{"compound": "TiNiCdTe4", "space_group": "R3m, No. 160", "method": "rev-vdW-DF2", "a-axis length [angstrom]": 3.808, "unit-cell parameter c [angstrom]": 41.29, "calculated density [g/cm³]": 7.005, "average nearest-neighbor distance [angstrom]": 2.744, "mean interlayer spacing ⟨d⟩ [angstrom]": 13.76}